r²SCAN+rVV10 run on BaAgP (space group P63/mmc), at 600 K finished: wavenumber below which vibrational modes carry 50% of the heat current = 57 cm⁻¹, wavenumber below which vibrational modes carry 90% of the heat current = 108 cm⁻¹
r²SCAN+U run on CoCu2O3 (space group Pmmn), evaluated at temperature T = 600 K finished: median phonon mean free path for heat conduction = 22 nm, median vg of heat-carrying phonons = 2.8 km s⁻¹, median relaxation time of heat-carrying phonons = 6.9 ps
r²SCAN+U and PBEsol+U run on Ba2CoO4 (space group Pnma) finished: highest polar LO phonon frequency = 726 cm⁻¹
r²SCAN+U run on double perovskite NiO6RuY2, evaluated at temperature T = 300 K finished: wavenumber below which vibrational modes carry 50% of the heat current = 64 cm⁻¹, wavenumber below which vibrational modes carry 90% of the heat current = 204 cm⁻¹
r²SCAN+rVV10 run on ordered Mg0.5Hg0.5Se (space group Pmn21) finished: ω_max = 315 cm⁻¹, highest longitudinal-optic mode frequency at the Brillouin zone centre = 315 cm⁻¹, centroid of the phonon DOS = 147 cm⁻¹, Debye temperature θD from the average phonon frequency = 281 K, largest gap in the phonon spectrum = 91 cm⁻¹, vibrational energy at 0 K = 27.3 meV atom⁻¹
r²SCAN run on Lu3O24Y13 (space group P1) (remark: signs depend on the cell's orientation) finished: electronic contribution to the electro-optic coefficient r11 = 0.02 pm/V, electronic contribution to the electro-optic coefficient r23 = 0.00 pm/V, electronic contribution to the electro-optic coefficient r43 = -0.02 pm/V, electronic contribution to the electro-optic coefficient r32 = -0.02 pm/V, electronic contribution to the electro-optic coefficient r33 = 0.00 pm/V, electronic contribution to the electro-optic coefficient r62 = -0.01 pm/V
r²SCAN+rVV10 run on AgCu2NbSe4 (space group P-42m) finished: rms atomic displacement of silver per Cartesian direction at 298 K = 0.149 Å, rms atomic displacement of copper per Cartesian direction at 298 K = 0.126 Å, rms atomic displacement of niobium per Cartesian direction at 298 K = 0.088 Å, rms atomic displacement of selenium per Cartesian direction at 298 K = 0.112 Å
r²SCAN+rVV10 run on MoSeTe3W (space group P-6m2), evaluated at temperature T = 300 K finished: grain-interior phonon thermal conductivity parallel to a at 100 nm grain size = 14 W/mK, lattice thermal conductivity κL of an individual 100 nm crystallite along the b axis = 14 W/mK, lattice thermal conductivity along the c axis within a single 100 nm grain = 0.37 W/mK
r²SCAN run on AsBeGeP (space group Cc) (remark: signs depend on the cell's orientation) finished: piezo coefficient d11 = -0.2 pC/N, piezo coefficient d12 = -0.2 pC/N, piezo coefficient d13 = -0.2 pC/N, piezo coefficient d15 = 1.9 pC/N, piezo coefficient d24 = -1.8 pC/N, piezo coefficient d26 = 0.3 pC/N
r²SCAN+U run on CrO3W (space group P21/c) finished: nearest-neighbour bond length d(Cr–O) = 1.91 Å, nearest-neighbour bond length d(W–O) = 2.04 Å
r²SCAN run on InNOZn (space group Pca21) finished: rms atomic displacement of zinc per Cartesian direction at 298 K = 0.083 Å, rms atomic displacement of indium per Cartesian direction at 298 K = 0.077 Å, rms atomic displacement of oxygen per Cartesian direction at 298 K = 0.081 Å, rms atomic displacement of nitrogen per Cartesian direction at 298 K = 0.081 Å
r²SCAN run on GeSbZr (space group P4/nmm) finished: mean linear expansion coefficient α at 1000 K = 11.5 10⁻⁶/K, mean linear expansion coefficient α at 1300 K = 11.6 10⁻⁶/K
r²SCAN run on Ba5Mn4O21Y8 (space group I4/m), Y 3d photoelectron line, reference: yttrium, in space group 194 finished: EB measured from E_VBM = 156.90 eV, core-level binding energy shift = 1.10 eV, initial-state BE shift = -1.01 eV, screening contribution to ΔEB = 2.11 eV
r²SCAN run on Zr6N5 (space group C2/m) finished: critical temperature Tc (Coulomb pseudopotential μ* = 0.10) = 6.5 K, critical temperature Tc (Coulomb pseudopotential μ* = 0.16) = 2.6 K
r²SCAN+rVV10 run on ordered Cd0.5Zn0.5Te (space group I-42d) finished: Δa/a (%) per 1% ΔV/V = 0.32, percent expansion of the c axis for 1% volume expansion = 0.35
r²SCAN+rVV10 and r²SCAN run on ZrSnSe4 (space group Imm2) finished: C11 = 98.0 GPa, C12 = 18.0 GPa, C13 = 13.3 GPa, C22 = 85.1 GPa, C23 = 11.0 GPa, C33 = 31.2 GPa